DFT results

Au5CuSn6 (P-31m), (10-10) surface, 12.9 Å film | SevenNet-0 (machine-learned potential) | surface energy: 0.35 J/m²
Ga5P3As2 (Imm2), (100) surface plane, film 7.8 angstroms in thickness | r2SCAN | ionization potential: 5.44 eV
LuLaO2 (R-3m), neutral interstitial hydrogen atom (H_i), 28-atom supercell, elemental reference states | LDA (remark: doubtful: it includes the strain energy of another functional's geometry) | defect formation energy: -0.20 eV
TaPd (P4/nmm), Lu substituting for Pd, 1 in 16 | r2SCAN | substitution energy: 2.04 eV
δ-Pd2Al3 | r2SCAN+rVV10 | density of states within about 0.4 eV of the Fermi level: 0.218 states/eV per atom
PbCdBr2I2 (C2/m), sheet, 4 layers | PBEsol+D3(BJ) | ionization potential: 6.25 eV
Ba2TiMnSe6 (P-3m1) | r2SCAN (remark: not the ground state; doubtful: it includes the strain energy of another functional's geometry) | energy of formation: -1.52 eV per atom
Mg3Y2CuAu (Amm2) | PBEsol | computed band gap: 0.00 eV